Simulation summary

According to r2SCAN meta-GGA, Ti5Ta2Rh in Fmm2 has an average volume of titanium atoms by Bader partitioning of 12.1 Å^3, an average volume of tantalum atoms by Bader partitioning of 23.7 Å^3 and an average volume of rhodium atoms by Bader partitioning of 24.7 Å^3.
According to r2SCAN meta-GGA, monoclinic perovskite BiScO3 has an average volume of bismuth atoms by Bader partitioning of 19.3 Å^3, an average volume of scandium atoms by Bader partitioning of 8.4 Å^3 and an average volume of oxygen atoms by Bader partitioning of 13.7 Å^3.